Simulation summary

At the ωB97M-V//ωB97X-D3(BJ) level, the gas-phase dissociative electron attachment e⁻ + MoO2(OMe) → MoO2 + OCH3⁻ (remark: not checked against measurements) shows a thermochemical threshold energy at 0 K of 2.91 eV.

At the DFT-r2SCAN level, HfO$_2$ (hafnium oxide) in P2$_1$/c (baddeleyite structure, a < b < c, β = 100°, (101)[010] shear, all other stress components relaxed) shows a shear modulus (at small strain) of 106 GPa.

According to r²SCAN-D4//ωB97X-D3(BJ), the gas-phase ion-pair formation e⁻ + SiMe3(OAc) → SiMe2(OAc)⁺ + CH3⁻ + e⁻ (remark: not checked against measurements) has a thermochemical threshold energy at 0 K of 9.09 eV.

At the vdW-DF2 level, tBuNHNH2 adsorbed on bare Cu(111) (coverage 1.14 × 10¹⁴ cm⁻², molecular state) shows a shortest bond from adsorbate N to surface Cu of 2.26 Å.